Computed values

[PBEsol] Ni2AuIn2 (space group #156): bulk modulus = 128 GPa
[MACE-MPA-0 (machine-learned potential)] MgZn3O4 (space group #221): bulk modulus = 174 GPa
[PBE] Co3NiSi8 (space group #221): bulk modulus = 174 GPa
[SevenNet-l3i5 (machine-learned potential)] PtCo3Al4 (space group P4/mmm): bulk modulus = 183 GPa
[SevenNet-0 (machine-learned potential)] MgGeO3 (space group #155): bulk modulus = 167 GPa; vs expt.: MgGeO3 (ilmenite, R-3): bulk modulus 187 GPa (cubic-anvil XRD)
[r²SCAN] CaAg (space group R-3m): bulk modulus = 40 GPa
[MACE-MPA-0 (machine-learned potential)] ZrHfTi2N4 (space group C2/m): bulk modulus = 252 GPa
[revPBE] wurtzite AlP: bulk modulus = 80 GPa; vs expt.: AlP (F-43m): bulk modulus 95 GPa
[MACE-MPA-0 (machine-learned potential)] ZnSnO3 (space group #155): bulk modulus = 157 GPa
[PET-OMat-S (machine-learned potential)] InGaSb2 (space group P3m1): bulk modulus = 39 GPa
[MACE-MPA-0 (machine-learned potential)] Re2WO9 (space group #164): bulk modulus = 215 GPa
[LDA] rock-salt HfN (space group Fm-3m): bulk modulus = 310 GPa; vs expt.: bulk modulus 306 GPa (rock salt)
[EAM (force field)] Cu4ZrPd3 (space group #229): bulk modulus = 130 GPa
[PBE] Pb7S6Se (space group C2/m): bulk modulus = 52 GPa
[PBE] Hf5ZrN6 (space group #189): bulk modulus = 257 GPa
[MACE-MPA-0 (machine-learned potential)] LaYNb2O8 (space group C2): bulk modulus = 120 GPa